| Crystal | Case | Method | Mean length of the stretching bonds [Å] |
|---|---|---|---|
| α-cristobalite SiO2(101) with a single-silanol density of 4.9 nm⁻² | band of the Si-O stretch of O bonded to Ru and Si (one mode per cell) at the reacting site before the step O-Ru(EtCp)* + N2H4 → O-Ru(NHNH2)* + EtCpH (earlier: Ru(EtCp)(dmpd) binds at O-H and loses dmpd as Hdmpd; dmpd = 2,4-dimethylpentadienyl), 1.6 nm² per periodic cell | rev-vdW-DF2 | 1.604 |